DFT results

Zr3Mn3Ir3Si2Ge [Imm2] by HSE06 → crystal density 10.97 g/cc, ⟨d_NN⟩ 2.639 Å, cell length a 4.338 Å, b-axis length 13.01 Å, c 6.137 Å, mean interatomic distance between germanium and its 8 nearest neighbouring atoms 2.680 Å
In2PPt8 [#65], lead atom occupying an indium lattice site (Pb_In), 1-in-6 replacement by HSE06 (remark: doubtful: it includes the strain energy of another functional's geometry) → substitution energy 1.2 eV
CrMo7 [#166] by r2SCAN+rVV10 → density of states within about 0.4 eV of the Fermi energy 0.667 states/eV per atom
MgPd4Si3Sr2 [#115], neutral silicon on the palladium site (Si_Pd) (site 1 of 3), relative to the pure elements, supercell of 40 atoms by r2SCAN+SOC (remark: doubtful: it includes the strain energy of another functional's geometry) → E_form 0.9 eV
FeTa5 [#123], (101) slab, 6.0 Å thick by r2SCAN+rVV10 → workfunction 3.8 eV
Ba2Sr6Au [Fm-3m], (111) surface, 7.0 Å film by HSE06 → workfunction 2.5 eV
AlP3Si [#62], (001) slab, 9.1 Å thick by r2SCAN → electron affinity χ 4.9 eV
Cs2PdS2 [Immm], (010) surface, 7.4 Å film by HSE12s → theoretical smallest direct gap 2.110 eV